TiGaO3 (space group R3c) was studied in rMS-RPBEl (remark: doubtful: it includes the strain energy of another functional's geometry), where its energy relative to the composition-weighted average of Ga2O3 and Ti2O3 in their R-3c forms equals 103.5 meV atom⁻¹.
Within PBEsol, Ti3GaO6 (space group R3) is found to have an energy relative to the composition-weighted average of Ga2O3 and Ti2O3 in their R-3c forms of 79.41 meV atom⁻¹.